{"compound": "Sc5Si3", "space_group": "P63/mcm", "system": "neutral Sc vacancy (V(Sc)) (15-fold site), 32-site supercell", "method": "DFT (LDA)", "near-Fermi-level density of states (DOS, window half-width ≈ 0.4 eV) [states/eV per atom]": 0.779}
{"compound": "ordered In0.875Al0.125As", "space_group": "Pmm2", "system": "neutral antisite Al on the In sublattice (Al(In)) (site 2 of 5), 32-site supercell", "method": "DFT-HSE06", "theoretical largest spacing between adjacent energy levels near the Fermi level [eV]": 0.670, "theoretical energy gap between occupied and unoccupied states [eV]": 0.670}